Calculated properties

HSE06@PBE gives TlAu3O2 (P-3m1, trigonal) a calculated E_gap of 1.32 eV.

HSE06@PBE predicts that GaAl2N2P (P21, monoclinic) has a calculated E_gap of 3.60 eV.

r2SCAN predicts that PbSbAsO6 (P312, trigonal) (-2.4% equibiaxial strain in (0001)) has a calculated E_gap of 2.82 eV.

HSE06 gives BaTiO2S (Pm, monoclinic) (ε_[010] = -0.8%, uniaxial) a calculated E_gap of 2.78 eV.

PBE predicts that NaSbF4 (R-3m, rhombohedral) has a calculated E_gap of 3.69 eV.

r2SCAN+D3(BJ) predicts that ScTaSb2Cl2 (P2/m, monoclinic) has a calculated E_gap of 0.00 eV.

GW (G₀W₀@PBE) predicts that ordered Ge0.5Si0.5O2 (I-4, tetragonal) (+2.25% equibiaxial strain in (001)) has a calculated E_gap of 7.46 eV.

LDA gives CoAg (R-3m) a calculated E_gap of 0.00 eV.

PBE0@PBE gives w-BN (P63mc) a calculated E_gap of 7.24 eV. Experiment gives BN (hexagonal, P63/mmc) a band gap of 6.4 eV (approximate).

HSE06+D3(BJ) predicts that ordered Ti0.25Zr0.75O2 (Pmm2, orthorhombic) (cell parameters taken from HfZr3O8) has a calculated E_gap of 3.97 eV.

HSE06 gives ordered Mg0.75Zn0.25S (P4/mmm, tetragonal) (under an applied pressure of 6 GPa) a calculated E_gap of 2.16 eV.

RPBE predicts that ordered GaP0.25As0.25Sb0.5 (P3m1, trigonal) has a calculated E_gap of 0.00 eV.